Simulation summary

We ran r2SCAN+U on orthorhombic Li3FeF6 (temperature: 300 K) and found that its frequency below which heat is carried in 100 nm grains (50%) is 61 cm-1 and its frequency below which heat is carried in 100 nm grains (90%) is 187 cm-1.